| formula | space group | system | functional | result |
|---|---|---|---|---|
| Hf5NbSi4 | P4/m | - | r²SCAN | 5d-projected local density of states at the Fermi level per eV per hafnium atom 0.71; 4d-projected local density of states at the Fermi level per eV per niobium atom 0.81; 3p-projected local density of states at the Fermi level per eV per silicon atom 0.095 |
| orthorhombic Ba2SrIr | Immm | 193Ir Mössbauer spectrum | r2SCAN+rVV10 | Ir Mössbauer shift δ (w.r.t. Ir metal) 3.03 mm/s |
| orthorhombic AcAg2BSe4 | I222 | - | r²SCAN | EFG tensor eigenvalue Vzz for Ag 10.2 ×10²¹ V/m²; EFG asymmetry parameter η at the Ag site 0.88; EFG tensor eigenvalue Vzz for Ac -15.9 ×10²¹ V/m²; EFG asymmetry parameter η at the Ac site 0.18; EFG tensor eigenvalue Vzz for B 0.23 ×10²¹ V/m²; EFG asymmetry parameter η at the B site 0.42 |
| tetragonal MgCu3 | I4/mmm | - | r²SCAN | 3d-projected local density of states at the Fermi level per eV per copper atom 0.079 |
| Li2Te2O5 | Pccn | - | HSE | theoretical direct gap Eg^dir 4.23 eV; theoretical band gap in the presence of spin-orbit coupling 4.19 eV; theoretical smallest direct gap including spin–orbit coupling (SOC) 4.21 eV |
| monoclinic LaRhGa11 | C2/m | - | r²SCAN | 5d-projected local density of states at the Fermi level per eV per lanthanum atom 0.43; 4f-projected local density of states at the Fermi level per eV per lanthanum atom 0.17; 4d-projected local density of states at the Fermi level per eV per rhodium atom 0.41; 4s-projected local density of states at the Fermi level per eV per gallium atom 0.091; 4p-projected local density of states at the Fermi level per eV per gallium atom 0.22 |
| YCr2C2 | Fddd | - | r²SCAN | average Y Bader charge 1.69 e; average Cr Bader charge 0.93 e; average C Bader charge -1.77 e |
| orthorhombic Gd4C2Br3 | Pnma | - | r²SCAN | ⟨ε2^inter⟩ (800–2500 nm) 2.3 |
| trigonal SrCa2S3 | P-3m1 | - | r²SCAN | average Sr Bader charge 1.51 e; average Ca Bader charge 1.53 e; average S Bader charge -1.52 e |
| cubic Zn4GaSn | F-43m | - | r²SCAN | 3d-projected local density of states at the Fermi level per eV per zinc atom 0.010; 4s-projected local density of states at the Fermi level per eV per gallium atom 0.098; 4p-projected local density of states at the Fermi level per eV per gallium atom 0.38; 5s-projected local density of states at the Fermi level per eV per tin atom 0.080; 5p-projected local density of states at the Fermi level per eV per tin atom 0.35 |
| trigonal Hf3GeCN | P-3m1 | - | r²SCAN | electron occupation of the 5d subshell per hafnium atom 2.8; barycentre of the filled part of the Hf 5d band referenced to the Fermi energy -3.63 eV; electron occupation of the 4s subshell per germanium atom 1.4; barycentre of the filled part of the Ge 4s band referenced to the Fermi energy -9.01 eV; electron occupation of the 4p subshell per germanium atom 2.8; barycentre of the filled part of the Ge 4p band referenced to the Fermi energy -3.28 eV |
| Rb4K2Fe2O5 | C2/m | - | r2SCAN+U shifted to the HSE06 gap | static index of refraction (electronic only) 1.78; ε_inf 3.17; optical constant n at 589 nm 1.85; optical anisotropy Δn in the long-wavelength limit 0.038; double refraction for 589 nm light 0.059; Vd 14 |